Calculated properties

## Sb₀.₅Bi₀.₅O₂ (space group #15), chemically disordered alloy
r2SCAN meta-GGA results
mixing energy: 2.6 meV/atom
interaction parameter: 0.031 eV per shared site
density: 8.02 g/cm³
volume above Vegard's law: 0.4 %

## Nb1 O7 Y3(1̄12) (space group #2), O-terminated, with O and O beneath, from the bulk band edges
r2SCAN meta-GGA results
electron affinity: 3.24 eV